Q: What does r²SCAN+rVV10 give for the (001) surface of RuBa<sub>2</sub>O<sub>3</sub> (space group Immm)?
A: The ionization potential (IP) is 1.7 eV.